| formula | symmetry | case | method | remark | net magnetic moment μ [Bohr magnetons per atom] |
|---|---|---|---|---|---|
| MgCu2-type PuNi₂ | - | - | HSE06 | doubtful | 1.7 |
| MnCo2 | Fd-3m | on the lattice of TiCo2 | SCAN | - | 2.4 |